formula, space group, theory, heat of formation [eV atom⁻¹]
SmRhZn, Pnma, DFT (r2SCAN), -0.73
TiCoH4, P4/nmm, DFT (r2SCAN), -0.19